We ran r²SCAN on a neutral hafnium monovacancy in Hf₄NbN₅ (space group I4/m) (relative to the pure elements, supercell of 30 atoms) (remark: doubtful) and found that its formation energy is 1.68 eV.
When KLiZnO₂ (space group C2/m) is calculated with MACE-MPA-0 (machine-learned potential), the volume is 13.4 Å³ per atom.